Simulation summary

Compound, Case, Method, Remark, "Trap energy E_T − E_V for the -3/-4 transition, with E_V of 4H-SiC [eV]", -3/-4 transition level below the CBM of 4H-SiC [eV], "E(-3/-4) − E_V, with E_V of amorphous SiO2 [eV]", Conduction band minimum of amorphous SiO2 minus the (-3/-4) charge transition level [eV]
V_Si near the SiO2/4H-SiC(1-100) interface, "in 4H-SiC, 1.9 Å from interface 1, site coordinated by 4 C", HSE, one site in one model; one charge is only metastable; this method missed its lab check, 3.66, -0.53, 5.82, 1.66